Calculations on an O atom (bonded to 1 In and 3 Zn at 1.90 to 2.27 Å) in a-InGaZnO4 (low density, 4.75 g/cc) (undefected host, quenched structure no. 5) with DFT (r2SCAN) (remark: such values missed their lab check; a learned potential made the glass) yield a ¹⁷O quadrupolar coupling constant C_Q of -1.28 MHz and an electric-field-gradient (EFG) asymmetry η of 0.63.